## CAS2 (P-3c1)
DFT-r2SCAN results
hole mass (in the ab plane): 5.1 m_e
hole mass (along c): 1.6 m_e

## Ni$_2$ZrSi$_2$ (I4/mmm)
DFT-r2SCAN results
field gradient Vzz (Zr): 0.72 ×10²¹ V/m²
field gradient's asymmetry (Zr): 0.00
quadrupole coupling size (Zr): 3.08 MHz
highest NQR line (Zr): 0.924 MHz
field gradient Vzz (Ni): 0.44 ×10²¹ V/m²
field gradient's asymmetry (Ni): 0.00

## tribarium diantimonide (R-3c)
r2SCAN+rVV10 shifted to the HSE06 gap results
refractive index at 589 nm (across c): 3.60
refractive index at 589 nm (along c): 4.57

## OsKCl$_6$ (R-3)
r2SCAN+rVV10 results
magnetic moment: 0.00 μB/atom

## PtCoLa$_2$O$_6$ (R-3)
r2SCAN+U results
mean Bader basin volume (La): 17.7 Å³
mean Bader basin volume (Co): 8.4 Å³
mean Bader basin volume (Pt): 12.0 Å³
mean Bader basin volume (O): 11.6 Å³

## HfSc$_3$Sb$_4$ (Cmmm)
r2SCAN+rVV10 results
absorption of a small sphere in water (400 to 700 nm): 12 μm²/μm³
absorption of a small sphere in water (700 to 1350 nm): 6.4 μm²/μm³

## CuLaSe$_2$ (P3m1)
r2SCAN+rVV10 shifted to the HSE06 gap results
refractive index at long wavelengths: 2.78
electronic permittivity: 7.72
refractive index at 589 nm: 3.14
birefringence at long wavelengths: 0.010
birefringence at 589 nm: 0.002
onset of direct absorption at 1 per μm: 2.53 eV

## Ba2BiMgO6 (Fm-3m)
DFT-r2SCAN results
states at the Fermi level: 0.55 per eV per atom

## Y2MgSe3 (I4/mmm)
DFT-r2SCAN results
volume: 23.0 Å³/atom

## TlNaSiF$_6$ (P312)
r2SCAN + SOC results
valence spin splitting: 4 meV
conduction spin splitting: 5 meV
conduction spin splitting coefficient α: 0.11 eV Å

## C$_6$H$_{12}$N$_2$S$_2$ (P2$_1$/c)
DFT-HSE06 results
calculated band gap: 5.18 eV

## Cr$_2$LuSi$_2$ (I4/mmm)
DFT-r2SCAN results
mean Bader basin volume (Lu): 14.7 Å³
mean Bader basin volume (Cr): 13.0 Å³
mean Bader basin volume (Si): 20.3 Å³

## Np$_2$BiNa$_3$Se$_6$ (C2/m)
r2SCAN+rVV10 results
electron mass (at 17° from the normal to the bc plane): 1.1 m_e
electron mass (along b): 1.3 m_e
electron mass (at 17° from c): 2.9 m_e

## Zr$_2$O$_9$As$_2$ (Cmce)
DFT-r2SCAN results
distance to the next valence band: 0.00 eV

## NpAgNaS$_3$ (P2$_1$/m)
DFT-r2SCAN results
energy above hull: 20 meV/atom
cohesive energy: 4.22 eV/atom
density: 5.38 g/cm³
formation energy with spin-orbit coupling: -1.349 eV/atom

## GaMn$_4$GeC$_2$ (P-6m2)
r2SCAN + SOC results
magnetic anisotropy constant: -0.42 MJ/m³
magnetic anisotropy energy: -0.060 meV per magnetic atom
spin magnetisation: 0.61 T